gas-phase ion-pair formation e⁻ + SiH(OMe)3 → SiH(OMe)2⁺ + OCH3⁻ + e⁻ / r²SCAN-D4//ωB97X-D3(BJ) (remark: not checked against measurements) / thermochemical onset at 0 K 9.97 eV